At the the study of adsorption in BEEF-vdW (on RPBE's structures) level, Nb3Se4(0001) in P63/m (slab: large) shows a BEEF-vdW error estimate for E_ads(O) of 0.27 eV.